Computed values

U5O13 [Pbam] was studied in r2SCAN+U, where its maximum local magnetic moment equals 0.90 Bohr magnetons, its net magnetization equals 0.00 T and its lowest energy among non-FM spin configurations, referenced to FM equals -11.7 meV per magnetic atom.